When CaSn2S3 in P-3m1, #164 is calculated with r2SCAN, the calculated min. direct gap is 0.680 eV.

We ran HSE06 on Ca2MoO5 in C2, #5 (-1.5% (001) biaxial strain) and found that its calculated min. direct gap is 4.607 eV, its E_strained − E_unstrained is 2.979 meV atom⁻¹ and its ⟨σ∥⟩ (tension positive) is -1.870 GPa.

When C3H6MoN2O6 in P2_1/m, #11 (at a pressure of 1.5 GPa) is calculated with HSE06, the calculated min. direct gap is 4.058 eV.

When AgAuN2O6 in P2, #3 is calculated with HSE06, the calculated min. direct gap is 2.883 eV.

We ran DD-RSH-CAM on RbNaSc2S4 in P-6m2 and found that its calculated min. direct gap is 4.184 eV.

When ordered Cd0.4Zn0.6Se0.6Te0.4 in R3m, #160 (at a pressure of 1 GPa) is calculated with HSE06, the calculated min. direct gap is 0.885 eV.

When Pb3ZnSSe3 in Amm2, #38 (at a pressure of 1 GPa) is calculated with M11, the calculated min. direct gap is 5.137 eV.

When Bi2Ge2O7 in C2/m, #12 is calculated with LDA, the calculated min. direct gap is 1.812 eV.

When ordered MgSn0.5Si0.5N2 in I-4, #82 (-1.5% (001) biaxial strain) is calculated with GW (G0W0 from r2SCAN), the calculated min. direct gap is 4.046 eV.

When Sr4Zr3O10 in I4/mmm, #139 is calculated with mBJ, the calculated min. direct gap is 4.553 eV.

We ran DSH on ordered SrSe0.25Te0.75 in Cmmm, #65 and found that its calculated min. direct gap is 2.828 eV.

We ran HSE12s on InSbO4 in Cmmm, #65 (in the BiSbO4 lattice) and found that its calculated min. direct gap is 1.402 eV.